First-principles data

crystal  symmetry  system  theory  remark  specific surface energy [J m⁻²]
epsilon-FeSi  P213  (221) surface, no spin  r2SCAN  may be polar  2.93